Compound	Space group	System	Theory	Result
bismuth titanium oxide BiTiO3	R3m, no. 160	-	DFT-PBEsol	V/N 12.1 Å³ per atom
Mg6S5Se	P3m1	+1% biaxial strain in the (10-10) plane	DFT-PBEsol	c lattice constant 19.84 Å; mass density 2.285 g/cm3; mean nearest-neighbour distance 2.463 Å; minimum first-shell distance around Se 2.528 Å; distance from selenium to the furthest atom in its first coordination sphere 2.585 Å; lattice strain Δd/d0 of the (10-10) planes -1.070 %